DFT results

SiH₂I₂ + CH₃ → SiHI₂ + CH₄ (abstraction, gas phase) / ωB97X-D3(BJ) / length of the reacting Si–H bond in the first reactant: 1.48 Å / Mayer bond order of the reacting Si-H bond in the first reactant: 0.94 / Hirshfeld charge of Si in the first reactant: 0.24 e
β-Mn-type Al₂Mo₃C, r2SCAN-relaxed structure / r2SCAN+SOC + Boltzmann transport with a constant relaxation time (remark: the same calculation in r2SCAN missed its lab check on Hall coefficients for a constant mean free path) / weak-field ordinary Hall coefficient at 295 K: 10.8 ×10⁻¹⁰ m³/C